Calculated properties

[GGA-PBEsol] Pt₂Cu₄Al₉ (R3), Pb_{Pt} defect (site 2 of 2), 1 in every 4 substituted: DOS near EF (about ±0.4 eV) = 0.287 states/eV per atom
[GGA-PBEsol] Fr₄RbBr₅ (Immm): average volume per atom = 47.5 Å^3/atom